Computed values

## Pb3Sn2Se5 in #139, (001)-plane biaxial strain: +0.5%
DFT-r2SCAN results
remark: doubtful: the gap is so narrow that the bands may be crossed or inverted
computed band gap: 0.09 eV

## HfVNb2N2 in #38
DFT-PBEsol results
volume: 13.0 Å³/atom

## Ru2As3N in #6
DFT-PBEsol results
energy of formation: -0.01 eV/atom

## Ba2FePbO6 in #225
vdW-DF-cx results
remark: not the ground state; doubtful: it includes the strain energy of another functional's geometry
energy of formation: -2.08 eV/atom